Calculated properties

crystal  space group  theory  remark  net magnetic moment μ [μB/atom]
cubic YPt$_4$Cd  #216  DFT-r2SCAN  -  0.00
Ba2RuH4  P42/mnm  r2SCANh  -  0.00
rhombohedral FeAl$_3$O$_6$  #167  r2SCAN+U  -  0.00
tetragonal LaOF  #131  DFT-r2SCAN  -  0.00
YbPtIn2  Cmcm  DFT-r2SCAN  -  0.00
monoclinic Na$_2$Cu$_4$S$_3$  #12  DFT-HSE06  -  0.00
YPt5  P6/mmm  DFT-r2SCAN  -  0.00
orthorhombic ZrTiCu  #63  DFT-PBE  -  0.00
orthorhombic CuSiO$_3$  #51  r2SCAN+rVV10  -  0.00
Li8SnSi  P4/m  DFT-PBEsol  -  0.00
monoclinic NiMnO$_2$(OH)$_2$  #4  r2SCAN+U  -  0.00
tetragonal LiCuS  #129  HSEsol  -  0.00
K2Sn(NH2)6  R-3  DFT-r2SCAN  -  0.00
monoclinic ReCl$_5$  #15  r2SCAN+rVV10  -  0.00
rhombohedral LiCo$_2$Sb$_3$As$_3$  #148  DFT-PBE  -  0.00
orthorhombic RbMnTi$_2$O$_6$  #71  DFT-r2SCAN  -  0.00
trigonal NaSr$_2$OsTc$_2$O$_9$  #147  DFT-r2SCAN  -  0.00
anti-Ruddlesden–Popper Ca$_4$As$_2$O  #139  r2SCAN+rVV10  -  0.00
monoclinic Mo$_3$Al$_8$  #12  DFT-PBE  -  0.00
monoclinic NaAlV$_3$O$_8$  #8  r2SCAN+U  the magnetic order is undecided  0.23
rhombohedral NaVCl$_3$  #148  r2SCAN+U  the magnetic order is undecided  0.60
hexagonal Y$_3$NiGa$_3$Si$_2$  #189  DFT-r2SCAN  -  0.00
tetragonal SrNi$_2$AsP  #129  DFT-r2SCAN  -  0.00
orthorhombic Rb$_2$Mn$_3$Te$_4$  #72  DFT-PBE  -  0.00